DFT results

HSE06 gives W on Ga's site with added H near the interface of amorphous SiO2 on β-Ga2O3(-201) (2.6 Å into the β-Ga2O3 from interface 1) (remark: one site in one model; its depth differs with its charge; this method missed its lab check) an isotropic W-183 hyperfine coupling constant of the atom with the largest spin density, charge state +1 of -121.4 MHz.